Simulation summary

CCSD(T)-corrected RPA+rSE//r2SCAN+rVV10 predicts that H$_{2}$O on Si(100)-(2×1) with each dimer atom capped by a single Br (not dissociated, surface concentration 0.85E14 cm-2) (remark: not checked against measurements) has an adsorption energy (negative if bound) of -0.24 eV.
DFT (PBEsol) predicts that monoclinic (P21/c) HfO2 with In on 6.25% of the cation sites and compensating vacancies on 1.56% of the O sites (clamped to the polar phase's (001) plane at +2% biaxial strain, in its own lowest orientation, one quasi-random Hf30In2O63 cell) (remark: not checked against measurements) has a shortest edge of the pseudocubic cell of 5.123 Å, a middle edge of the pseudocubic cell of 5.129 Å and a longest edge of the pseudocubic cell of 5.335 Å.
ωB97M-V//PBE0-D3(BJ) predicts that the gas-phase reaction CoBr2 + SiH4 → CoHBr + SiH3Br (remark: not checked against measurements; the saddle lies below the separated products; oxidative addition wasn't searched) has an activation enthalpy at 298 K (one step, from separated reactants) of 80.2 kJ/mol, a Gibbs energy of activation at 298 K and 1 bar (one step, from separated reactants) of 115 kJ/mol, a Gibbs energy of activation at 500 K and 1 bar (one step, from separated reactants) of 139 kJ/mol and a Gibbs energy of activation at 700 K and 1 bar (one step, from separated reactants) of 163 kJ/mol.
r2SCAN + spin-orbit coupling + a Boltzmann size-effect model predicts that FeSi-type RhSi (orientation-averaged, single crystal, diffuse surface scattering (p = 0)) (remark: not checked against measurements; its bulk resistivity comes from a calculation that missed its lab check; leaves out conduction by topological surface states) has a thin-film resistivity at 295 K (5 nm thick) of 145 μΩ cm, a thin-film resistivity at 295 K (10 nm thick) of 107 μΩ cm, a thin-film resistivity at 295 K (20 nm thick) of 86.5 μΩ cm and a thin-film resistivity at 295 K (50 nm thick) of 73.1 μΩ cm.
rev-vdW-DF2 predicts that the band of the antisymmetric Mo-O stretch of O bonded to three Mo (the lower in wavenumber of 2 such; 8 modes per cell) on Mo(110), with half a layer of O in threefold hollows (2×1) (A$_{cell}$ = 1.1 nm²) (remark: not checked against measurements) has an infrared intensity (per cell, field normal to the surface) of 3.7 km/mol.
r2SCAN+rVV10 gives Al_Zr–V_O pair at the 180° (010) DW in polar o-phase ZrO$_{2}$ (Pca2_1) (opposite sign of tetragonal distortion in the two domains, no polar-layer offset, local Pbca structure, defect of charge +1 at fractional coordinates (0, 0, 0) and (0.25, -0.25, -0.25) of the paraelectric parent, 3-coordinated oxygen site, wall area 54 Å² per defect) (remark: not checked against measurements; the defect partly reverses its neighbours; uncorrected for its images' field, which can attract the wall) a binding energy to the wall (positive if they attract) of -0.006 eV and a size of its energy difference between the two domains of 0.446 eV.
ωB97M-V/SMD//B3LYP-D4 gives Si–O bond cleavage in SiF$_{3}$-OSi(OH)$_{3}$ (a cluster model of SiO$_{2}$) by F⁻ in aqueous solution (microsolvated by 3 extra waters, 1 mol/L etchant, associative route) (remark: this method missed its lab check; no saddle was found, so a constrained structure stands in for it) an electronic energy of the first transition state relative to the separated reactants (Si-F forms) of -62.9 kJ/mol.
ωB97X-D3(BJ) gives the product complex of the gas-phase ligand exchange Ni(tmeda)Cl2 + AlH3 → NiH(tmeda)Cl + AlH2Cl (triplet; tmeda: tetramethylethylenediamine) a net spin population on the first reactant's atoms of 1.83.
rev-vdW-DF2 with spin-orbit coupling gives AbA-BcB-AbA-BcB-AbA-BcB-stacked 6-layer MoS$_{2}$ (stacking order: bottom → top, anions: uppercase) (remark: not checked against measurements) a share of the conduction band minimum on layer 5 from the bottom of 20 % and a share of the conduction band minimum on layer 6 from the bottom of 6 %.
hybrid DFT (HSE06) gives As on Si's site next to a vacancy of O in alpha-quartz SiO2 (P3221) (charge 0, spin 1/2, about C1 symmetry) a net spin on all the As atoms of 0.17 electrons, a net spin on all the O atoms of 0.29 electrons and a net spin on all the Si atoms of 0.54 electrons.
harmonic transition-state theory on r2SCAN+rVV10//rev-vdW-DF2 predicts that the dissociation of adsorbed SiBr$_{3}$I into adsorbed SiBr$_{3}$ and adsorbed I on the Si-terminated (021) surface of C49-TiSi$_{2}$ (indexed with a < c < b) (remark: the same calculation in rev-vdW-DF2 missed its lab check on barriers) has a log10 of the forward rate constant in s⁻¹ (200 °C) of 11.7, a log10 of the forward rate constant in s⁻¹ (300 °C) of 11.8, a log10 of the forward rate constant in s⁻¹ (400 °C) of 11.9, a log10 of the backward rate constant in s⁻¹ (300 °C, per site at unit coverages) of -2.5 and a log10 of the reaction probability per collision from the gas (300 °C) of -1.2.
r2SCAN ΔSCF predicts that an O atom (bonded to 3 Al at 1.79 to 1.82 Å; 3.5 Å into the amorphous Al2O3 from the electrode's outer plane) in a stack of W(110)/amorphous Al$_{2}$O$_{3}$/W(110) stack (remark: atoms' shifts narrowly missed their lab check; one small model of the interface; the stack has a lower, rebuilt form; the shift's zero is unsure by a few tenths of an eV) has a core-level O 1s binding-energy shift (relative to the mean line 3 to 5.5 Å from the metal in the amorphous Al2O3) of -0.61 eV.
CCSD(T)//ωB97X-D3(BJ) gives the H⁻ + CH$_{2}$CFCH$_{2}$⁺ ion-pair channel of gas-phase CH$_{3}$CF=CH$_{2}$ under electron impact (parent molecule: 2-fluoropropene) (remark: not checked against measurements) a thermochemical threshold energy at 0 K of 11.60 eV.
hybrid DFT (HSE06) predicts that freestanding monolayer 2H-MoTe$_{2}$ with CO at the Te site (remark: a lower bound, as the guest's own compounds aren't counted; not checked against measurements) has a formation energy when neutral (Mo-rich, with C from graphite and O from O2 gas) of 0.08 eV and a formation energy when neutral (Te-rich, with C from graphite and O from O2 gas) of 0.58 eV.
hybrid DFT (HSE06) gives a single Si vacancy in the near-interface region of SiO$_{2}$ on (110)-oriented Si (Si side of interface 1, depth 8.6 Å, site with 4 Si neighbors, E$_{F}$ = E$_{VBM}$ of Si, Si reference) (remark: one site in one model; not checked against measurements) a formation energy (charge +2) of 4.20 eV, a formation energy (charge +1) of 4.06 eV, a formation energy (charge 0) of 4.14 eV, a formation energy (charge -1) of 4.89 eV and a formation energy (charge -2) of 5.81 eV.
DFT (r2SCAN) predicts that an O atom (bonded to 3 Ga at 1.81 to 1.90 Å) (the higher in coupling of 2 such) in a-Ga$_{2}$O$_{3}$ (sample 1, generated by quenching, no defect introduced) (remark: such values missed their lab check; a learned potential made the glass) has a quadrupole coupling C_Q of ¹⁷O of 6.09 MHz and a field-gradient asymmetry η of 0.21.
LDA + Kubo-Greenwood on PBEsol geometries gives vacancies created by randomly removing N atoms in ZrN (Fm$\bar{3}$m) (5.8 defects per 100 lattice sites, i.e. 12% of the N sublattice, static lattice, directionally averaged) (remark: not checked against measurements) a residual resistivity of 67.8 μΩ cm and a residual resistivity per defect concentration of 12 μΩ cm per % of sites.
ωB97M-V//ωB97X-D3(BJ) gives H atom loss from gaseous SiHFClBr to form SiFClBr (remark: not checked against measurements) a bond dissociation energy at 0 K of 3.97 eV.
r2SCAN+rVV10 predicts that one Y adatom on free-standing monolayer 1H-MoS$_{2}$ with a 21.8° pentagon-heptagon tilt boundary containing Mo-Mo bonds (adatom binding site, substrate supercell of 120 atoms) (remark: the cell has a second, opposite boundary) has a highest filled level relative to the vacuum (on the atom's side) of -5.05 eV and a lowest empty level relative to the vacuum (on the atom's side) of -4.79 eV.
LAK + Boltzmann transport with a constant mean free path gives ZrCuGe (Pnma) (r2SCAN structure, axes b < a < c) (remark: not checked against measurements) a transverse orbital magnetoresistance Δρ/ρ (averaged over three axes, with field times mean free path at 100 T nm) of 1.6 %, a transverse orbital magnetoresistance Δρ/ρ (averaged over three axes, with field times mean free path at 1000 T nm) of 44 %, a longitudinal orbital magnetoresistance Δρ/ρ (averaged over three axes, with field times mean free path at 100 T nm) of 0.99 % and a longitudinal orbital magnetoresistance Δρ/ρ (averaged over three axes, with field times mean free path at 1000 T nm) of 27 %.
ωB97M-V//ωB97X-D3(BJ) gives the gas-phase dissociative ionization e⁻ + 1-C4F8 → CF3CF2CFCF⁺ (rearranged) + F + 2 e⁻ (parent molecule: octafluoro-1-butene) a thermochemical threshold energy at 0 K of 12.89 eV.
DFT (LDA) predicts that layered hexagonal (held flat) GaN with Y on 8.33% of the cation sites (clamped to the wurtzite phase's (0001) plane at +3% biaxial strain, one quasi-random Ga44Y4N48 cell) (remark: not checked against measurements) has a lattice constant a of 3.302 Å and a lattice constant c of 4.750 Å.
r2SCAN-D4//ωB97X-D3(BJ) gives the gas-phase reaction Si(OCH3)3(CH2CH2CH3) + Si(OH)2(OSiH3)2 → Si(OCH3)2(CH2CH2CH3)(OSi(OH)(OSiH3)2) + CH3OH (second reactant: a molecular model of a geminal silanol; surface modeled: silica) (remark: not checked against measurements) a reaction enthalpy at 298 K of -33.4 kJ/mol.
DFT (r2SCAN) predicts that an O atom (bonded to 1 In, 1 Ga and 1 Zn; 3.21 Å from the defect) at an O vacancy holding one H (charge +1; as H on metal; the missing O was bonded to 1 In, 1 Ga and 1 Zn; nearest metals Ga at 1.8 Å, Zn at 1.9 Å, In at 2.2 Å, In at 3.5 Å and Ga at 3.5 Å) in amorphous phase of In-Ga-Zn-O with 2:1:2 cation stoichiometry (remark: such values missed their lab check; a learned potential made the glass) has a quadrupole coupling C_Q of ¹⁷O of 4.12 MHz and a field-gradient asymmetry η of 0.85.
r2SCAN+rVV10 gives wurtzite GaN with Gd on 50% of the cation sites (stress-free, one quasi-random Ga24Gd24N48 cell, lowest unconstrained path found for polarization reversal in 48 formula units) (remark: not checked against measurements) a switching barrier of 42.9 meV per formula unit.
transition-state theory on ωB97M(2)//PBE0-D3(BJ) gives the gas-phase reaction W(OMe)6 + H2O → W(OH)(OMe)5 + MeOH (remark: not checked against measurements; the barrier from the reactants' complex may be much higher) a log10 of the rate per molecule in s⁻¹ under 100 Pa of the co-reactant (200 °C) of -5.7, a log10 of the rate per molecule in s⁻¹ under 100 Pa of the co-reactant (300 °C) of -4.5 and a log10 of the rate per molecule in s⁻¹ under 100 Pa of the co-reactant (400 °C) of -3.6.
HSE06+rVV10 on r2SCAN+rVV10 geometries gives isolated Mn atom on a suspended pristine GaS monolayer (remark: not checked against measurements; a trap on the path costs more to leave; assumes that the spin changes freely) a barrier to pass through the sheet from where it lands of 1.07 eV.
hybrid DFT (HSE06) gives $\mathrm{Cu_{Hf}}$ in ordered Hf$_{0.5}$Zr$_{0.5}$O$_{2}$ (Pc) (polar orthorhombic phase, Hf and Zr in alternate (001) planes, charge +1, spin 2, about C1 symmetry, nucleus: Hf with 7 O at 2.09 to 2.21 Å, 3.82 Å from the atom with the most spin) (remark: hardly checked against measurements for such a metal; this charge is never the stable one; a lower, rearranged state exists; the isotropic part lacks core polarization) an isotropic ¹⁷⁷Hf hyperfine coupling a of -5.16 MHz and an axial ¹⁷⁷Hf hyperfine coupling b (A∥ = a + 2b) of 0.11 MHz.
transition-state theory on r2SCAN+rVV10 (no better than guessing on published processes) gives the initial uptake of (cyclopentadienyl)tris(dimethylamido)hafnium after the inhibitor methanethiol (100 Pa; a layer with a one-molecule gap in each cell wherever it stays) on bare Cu(111) versus amorphous HfO2 with 6.7 OH per nm² (precursor at 10 Pa) (remark: this method missed its lab check on sticking probabilities; first steps on ideal surfaces, not a film's selectivity; one patch of a glass that a learned potential made; this approach missed its lab check on selectivity; uptake on HfO2 may be too low) a log10 of the uptake rate on Cu(111) over that on HfO2 (150 °C) of -5.6.
HSE06 + transition-state theory with a kT/h prefactor gives an O vacancy near the interface of amorphous HfO2 on amorphous In3GaZn2O8 (0.0 Å into the amorphous HfO2 from interface 2, total charge +2, reaction: H in the O vacancy + H on a nearby anion → the vacancy + H2) (remark: one path at one site in one model; the reactants have a lower arrangement; not checked against measurements) a log10 of the zero-point-corrected forward rate per second (at 125 °C) of 9.7 and a log10 of the zero-point-corrected forward rate per second (at 400 °C) of 11.2.
DFT (r2SCAN) gives the P21/c phase of ZrO$_{2}$ (in-plane cell vectors of the polar phase's (011) plane scaled by -3% biaxial strain, own orientation of lowest energy) (remark: not checked against measurements) a calculated band gap of 4.46 eV.
r2SCAN + T-matrix and Boltzmann transport gives interstitial O in zinc-blende GeSi (F-43m) (ordered model, neutral, 1e20 defects/cm³) (remark: this method missed its lab check; the real, disordered material conducts heat much less well; rough, as an atom is too loosely held to be harmonic) a lattice thermal conductivity at 300 K (free paths limited by boundaries to 20 nm) of 8.45 W/(m K), a lattice thermal conductivity at 300 K (free paths limited by boundaries to 100 nm) of 18.8 W/(m K) and a lattice thermal conductivity at 300 K (free paths limited by boundaries to 1000 nm) of 36.8 W/(m K).